DFT results

Within DD-PBE0 on HSE06 geometries, La on Hf's site in monoclinic HfO2 (P21/c) (charge 0, spin 1/2, about C1 symmetry) is found to have a net unpaired spin on all hafnium atoms combined of -0.03 electrons, a net unpaired spin on all lanthanum atoms combined of 0.02 electrons and a net unpaired spin on all oxygen atoms combined of 1.00 electrons.